First-principles data

triclinic ScAsS4 (P-1, no. 2) by rVV10 (remark: doubtful) -> harmonic mean of the directional hole effective masses 1.220 m₀
BaGa2O4 (I41/a) by DFT-HSE06 -> calculated Eg (direct) 3.268 eV, harmonic mean of the directional hole effective masses 1.009 m₀, arithmetic mean of the Voigt and Reuss shear moduli 25.08 GPa, polycrystalline Young's modulus (Hill) 69.85 GPa, second-order elastic constant C11 144.5 GPa, second-order elastic constant C12 52.42 GPa
orthorhombic K2MgBrClI2 (Immm, no. 71) by SevenNet-0 (machine-learned potential) (remark: doubtful: the cell and its end members may not have kept one structure) -> mixing energy relative to K2MgCl2I2 and K2MgBr2I2 in the I4/mmm structure -0.641 meV per atom
tetragonal ordered Pd2Si0.25Ge0.75 (I4mm, no. 107) by PET-OMat-S (machine-learned potential) -> heat of formation -0.5 eV atom⁻¹